First-principles data

cubic Au₂In (No. 227)
functional: TPSS
energy of formation: -0.1 eV/atom

tetragonal CaNi₂Zn₂ (No. 139)
functional: AM05
energy of formation: -0.2 eV/atom

Hg3ZnS3Se (P3m1)
functional: MACE-MPA-0 (machine-learned potential)
energy of formation: -0.3 eV/atom

hexagonal ZrTi₅O₆ (No. 189)
functional: PBEsol
energy of formation: -2.7 eV/atom

Y2Si2O7 (Fd-3m)
functional: PBEsol
energy of formation: -3.2 eV/atom

Y2Ru2Ga (Immm)
functional: RPA@r²SCAN
energy of formation: -0.5 eV/atom

LiCuTe (F-43m)
functional: PET-OMat-S (machine-learned potential)
energy of formation: -0.5 eV/atom

orthorhombic ordered TaW₁.₅Mo₀.₅ (No. 38)
functional: r2SCAN
energy of formation: -0.1 eV/atom

monoclinic Mg₂Si₂GeO₈ (No. 5)
functional: MACE-MPA-0+D3(BJ) (machine-learned potential)
energy of formation: -2.7 eV/atom

tetragonal ordered YTiGe₀.₅Si₀.₅ (No. 99)
functional: LDA
energy of formation: -0.7 eV/atom

hexagonal Ta₂WVP₄ (No. 187)
functional: rSCAN
remark: doubtful: it includes the strain energy of another functional's geometry
energy of formation: -0.9 eV/atom

tetragonal Sc₂Al₃ (No. 83)
functional: PET-MAD-S 1.6 (machine-learned potential)
energy of formation: -0.5 eV/atom